{"compound": "rutile (titanium(IV) oxide)", "system": "Os-on-Ti substitution (OsTi), charge +1, spin 3/2, about D2h symmetry, nucleus: O with 3 Ti at 1.95 to 1.96 Å, 4.08 Å from the atom with the most spin, mean of 8 alike", "method": "DD-PBE0 on HSE06 geometries", "¹⁷O hyperfine coupling (Axx + Ayy + Azz)/3 [MHz]": -0.17, "uniaxial hyperfine constant b of the oxygen-17 nucleus (A∥ = a + 2b) [MHz]": -0.24, "nuclear quadrupole coupling constant of ¹⁷O [MHz]": 1.42, "spin-up minus spin-down electron count in the atom's Voronoi cell [electrons]": 0.003}
{"compound": "HfZrO4 (hafnium zirconate)", "space_group": "Pc", "system": "O-site vacancy complexed with a W-on-Hf substitution (VO–WHf), polar orthorhombic phase, Hf and Zr in alternate (001) planes, charge +1, spin 1/2, on the O site with 2 Hf and 2 Zr at a mean 2.19 Å, about C1 symmetry, nucleus: O with 1 W at 2.14 Å, 2 Zr at 2.16 to 2.23 Å, 1 Hf at 2.17 Å and 1 O at 2.45 Å, 2.14 Å from the atom with the most spin", "method": "hybrid DFT (HSE06)", "¹⁷O hyperfine coupling (Axx + Ayy + Azz)/3 [MHz]": 2.92, "uniaxial hyperfine constant b of the oxygen-17 nucleus (A∥ = a + 2b) [MHz]": -3.26, "nuclear quadrupole coupling constant of ¹⁷O [MHz]": -3.30, "η": 0.26, "spin-up minus spin-down electron count in the atom's Voronoi cell [electrons]": 0.031, "net p-electron spin within the atom's projector augmented-wave sphere [electrons]": 0.003}
{"compound": "C-type yttrium(III) oxide", "system": "Al-on-Y substitution (AlY), charge +1, spin 1/2, on the Y site with 6 O at a mean 2.28 Å, about C1 symmetry, nucleus: O with 4 Y at 2.23 to 2.36 Å, 2.76 Å from the atom with the most spin", "method": "PBEsol on HSE06 geometries", "¹⁷O hyperfine coupling (Axx + Ayy + Azz)/3 [MHz]": -9.60, "uniaxial hyperfine constant b of the oxygen-17 nucleus (A∥ = a + 2b) [MHz]": -15.9, "nuclear quadrupole coupling constant of ¹⁷O [MHz]": 1.26, "spin-up minus spin-down electron count in the atom's Voronoi cell [electrons]": 0.103}
{"compound": "monoclinic hafnium dioxide", "space_group": "P21/c", "system": "Si-on-Hf substitution complexed with a Sc-on-Hf substitution (SiHf–ScHf), charge 0, spin 1/2, about C1 symmetry, nucleus: O with 1 Si at 1.83 Å and 2 Hf at 2.11 Å, 2.48 Å from the atom with the most spin", "method": "DD-PBE0 on HSE06 geometries", "remark": "a lower, rearranged state exists", "¹⁷O hyperfine coupling (Axx + Ayy + Azz)/3 [MHz]": -2.86, "uniaxial hyperfine constant b of the oxygen-17 nucleus (A∥ = a + 2b) [MHz]": -3.32, "nuclear quadrupole coupling constant of ¹⁷O [MHz]": -2.85, "spin-up minus spin-down electron count in the atom's Voronoi cell [electrons]": 0.017}
{"compound": "monoclinic ZrO2", "space_group": "P21/c", "system": "Nb on Zr's site next to interstitial F, charge -2, spin 1, about C1 symmetry, nucleus: O with 3 Zr at 2.14 to 2.22 Å and 1 Nb at 2.22 Å, 2.22 Å from the atom with the most spin", "method": "DD-PBE0 on HSE06 geometries", "¹⁷O hyperfine coupling (Axx + Ayy + Azz)/3 [MHz]": 1.60, "uniaxial hyperfine constant b of the oxygen-17 nucleus (A∥ = a + 2b) [MHz]": 1.46, "nuclear quadrupole coupling constant of ¹⁷O [MHz]": -0.77, "spin-up minus spin-down electron count in the atom's Voronoi cell [electrons]": 0.059}
{"compound": "quartz (silicon(IV) oxide)", "space_group": "P3221", "system": "Zr-on-Si substitution complexed with a Hf-on-Si substitution (ZrSi–HfSi), charge -1, spin 1/2, about C1 symmetry, nucleus: O with 1 Si at 1.58 Å and 1 Hf at 1.95 Å, 3.7 Å from the atom with the most spin", "method": "r2SCAN on HSE06 geometries", "remark": "a lower, rearranged state exists; in a test radical the isotropic part was over 25% off the all-electron value", "¹⁷O hyperfine coupling (Axx + Ayy + Azz)/3 [MHz]": -30.2, "uniaxial hyperfine constant b of the oxygen-17 nucleus (A∥ = a + 2b) [MHz]": -2.88}
{"compound": "alpha-aluminium oxide", "space_group": "R-3c", "system": "Ir-on-Al substitution (IrAl), charge -3, spin 1/2, about C1 symmetry, nucleus: O with 4 Al at 1.79 to 2.08 Å, 2.84 Å from the atom with the most spin", "method": "DD-PBE0 on HSE06 geometries", "remark": "this charge is never the stable one", "¹⁷O hyperfine coupling (Axx + Ayy + Azz)/3 [MHz]": -8.75, "uniaxial hyperfine constant b of the oxygen-17 nucleus (A∥ = a + 2b) [MHz]": -2.16, "nuclear quadrupole coupling constant of ¹⁷O [MHz]": 2.92, "spin-up minus spin-down electron count in the atom's Voronoi cell [electrons]": 0.010}
{"compound": "GaP (gallium monophosphide)", "system": "Ga-site vacancy complexed with an O-on-P substitution (VGa–OP), charge -1, spin 1/2, about C1 symmetry, nucleus: O with 3 Ga at 1.99 Å, part of the defect, 4.23 Å from the atom with the most spin", "method": "PBEsol on HSE06 geometries", "¹⁷O hyperfine coupling (Axx + Ayy + Azz)/3 [MHz]": 0.05, "uniaxial hyperfine constant b of the oxygen-17 nucleus (A∥ = a + 2b) [MHz]": -0.32, "nuclear quadrupole coupling constant of ¹⁷O [MHz]": 7.24, "spin-up minus spin-down electron count in the atom's Voronoi cell [electrons]": 0.003}
{"compound": "zinc-blende GaAs", "space_group": "F-43m", "system": "O on As's site next to interstitial H, charge +1, spin 1/2, about Cs symmetry, nucleus: O with 1 H at 0.99 Å and 2 Ga at 2.02 to 2.03 Å, part of the defect, 3.24 Å from the atom with the most spin", "method": "PBEsol on HSE06 geometries", "remark": "this charge is never the stable one", "¹⁷O hyperfine coupling (Axx + Ayy + Azz)/3 [MHz]": -96.0, "uniaxial hyperfine constant b of the oxygen-17 nucleus (A∥ = a + 2b) [MHz]": -7.60, "nuclear quadrupole coupling constant of ¹⁷O [MHz]": 6.63, "spin-up minus spin-down electron count in the atom's Voronoi cell [electrons]": 0.053}
{"compound": "alpha-quartz germanium oxide", "system": "N-on-O substitution complexed with an Al-on-Ge substitution (NO–AlGe), charge 0, spin 1, about C1 symmetry, nucleus: O with 1 Al at 1.71 Å and 1 Ge at 1.71 Å, 2.82 Å from the atom with the most spin", "method": "DD-PBE0 on HSE06 geometries", "¹⁷O hyperfine coupling (Axx + Ayy + Azz)/3 [MHz]": -3.46, "uniaxial hyperfine constant b of the oxygen-17 nucleus (A∥ = a + 2b) [MHz]": -1.90, "nuclear quadrupole coupling constant of ¹⁷O [MHz]": -5.99, "spin-up minus spin-down electron count in the atom's Voronoi cell [electrons]": 0.019}
{"compound": "MgO (magnesium monoxide)", "system": "Ti-on-Mg substitution complexed with a Sc-on-Mg substitution (TiMg–ScMg), charge 0, spin 3/2, about C2v symmetry, nucleus: O with 4 Mg at 2.01 to 2.14 Å, 1 Sc at 2.12 Å and 1 Ti at 2.17 Å, 2.17 Å from the atom with the most spin, mean of 2 alike", "method": "DD-PBE0 on HSE06 geometries", "¹⁷O hyperfine coupling (Axx + Ayy + Azz)/3 [MHz]": 1.70, "uniaxial hyperfine constant b of the oxygen-17 nucleus (A∥ = a + 2b) [MHz]": 1.76, "nuclear quadrupole coupling constant of ¹⁷O [MHz]": 0.60, "spin-up minus spin-down electron count in the atom's Voronoi cell [electrons]": 0.087}
{"compound": "ZnO (zinc monoxide)", "system": "N-on-O substitution complexed with a Ga-on-Zn substitution (NO–GaZn), charge +1, spin 1/2, about Cs symmetry, nucleus: O with 4 Zn at 1.97 to 1.99 Å, 3.13 Å from the atom with the most spin, mean of 2 alike", "method": "r2SCAN on HSE06 geometries", "remark": "in a test radical the isotropic part was over 25% off the all-electron value", "¹⁷O hyperfine coupling (Axx + Ayy + Azz)/3 [MHz]": -10.0, "uniaxial hyperfine constant b of the oxygen-17 nucleus (A∥ = a + 2b) [MHz]": -8.05}